First-principles data

## aqueous oxidation of the Si-H bond of Si(OSiH3)3-H (a cluster model of silicon's native oxide) by peracetic acid, 3 more waters included explicitly, 1 mol dm⁻³ etchant, oxidation proceeds stepwise
PBE0-D3(BJ)/SMD//B3LYP-D4 results
remark: this method missed its lab check; the change with temperature is unreliable
log10 of the Eyring rate per bond in s⁻¹ (80 °C, 1 mol/L of etchant): -3.2

## the aqueous cleavage of the Ge-Ge bond of GeH(GeH3)F-GeH3 (a cluster model of germanium) by water, 3 further explicit waters, in pure water, associative path
r2SCAN-D4/SMD//B3LYP-D4 results
remark: this method missed its lab check; the change with temperature is unreliable; ωB97M-V's barriers for Ge and SiGe are far above those from measured etch rates
log10 of the Eyring rate per bond in s⁻¹ (80 °C, in pure water): -7.7
log10 of the Eyring rate per bond in s⁻¹ (160 °C, in pure water): -5.4

## aqueous cleavage of the Si-Cl bond of Si(SiH3)3-Cl (a cluster model of silicon after a halogen's etch) by water (helped by F⁻), extra explicit H2O: 3, etchant: 1 mol/L, pathway: direct, no adduct
PBE0-D3(BJ)/SMD//B3LYP-D4 results
remark: this method missed its lab check; the change with temperature is unreliable; rough, as its top isn't a saddle
log10 of the Eyring rate per bond in s⁻¹ (80 °C, 1 mol/L of etchant): 4.3

## Si-N bond-breaking reaction in wet etching of silicon nitride by aqueous HF plus H3O⁺ (cluster model Si(OH)3-N(SiH3)2), explicit solvation by 3 extra waters, 1 molar etchant in preassociated form, associative channel
LC-ωPBE-D3(BJ)/SMD//B3LYP-D4 results
remark: this method missed its lab check; the change with temperature is unreliable; ωB97M-V's Si-N barriers are far below those from measured etch rates
log10 of the Eyring rate per bond in s⁻¹ (80 °C, 1 mol/L of preassociated etchant): 2.8

## the aqueous cleavage of the Si-N bond of Si(NHSiH3)2F-NHSiH3 (a cluster model of silicon nitride) by OH⁻ with N(CH3)4⁺, 3 further explicit waters, etchant at 1 mol/L, its parts already together, associative path
PBE0-D3(BJ)/SMD//B3LYP-D4 results
remark: this method missed its lab check; the change with temperature is unreliable; ωB97M-V's Si-N barriers are far below those from measured etch rates
log10 of the Eyring rate per bond in s⁻¹ (80 °C, 1 mol/L of preassociated etchant): 5.7

## HF attack on SiF3-OB(OH)3⁻, a cluster representing borosilicate glass, with Si–O bond breaking in aqueous medium, extra explicit waters: 3, etchant: 1 M, mechanism: associative
ωB97M-V/C-PCM//B3LYP-D4 results
remark: this method missed its lab check; the change with temperature is unreliable
log10 of the Eyring rate per bond in s⁻¹ (80 °C, 1 mol/L of etchant): 8.9

## B-O bond breaking by aqueous H3PO4 etchant in a B(OH)F-OSi(OH)3 cluster model of BSG (borosilicate glass), extra explicit waters: 3, etchant: 1 M, mechanism: associative
PBE0-D3(BJ)/SMD//B3LYP-D4 results
remark: this method missed its lab check; the change with temperature is unreliable
log10 of the Eyring rate per bond in s⁻¹ (80 °C, 1 mol/L of etchant): 5.1
log10 of the Eyring rate per bond in s⁻¹ (160 °C, 1 mol/L of etchant): 4.4

## Si-C cleavage by HF2⁻(aq) in Si(OH)3-CH2CH2SiH3 (cluster model for SiC or SiCO), extra explicit H2O: 3, etchant: 1 mol/L, pathway: direct, no adduct
ωB97M-V/C-PCM//B3LYP-D4 results
remark: this method missed its lab check; the change with temperature is unreliable
log10 of the Eyring rate per bond in s⁻¹ (80 °C, 1 mol/L of etchant): -13.2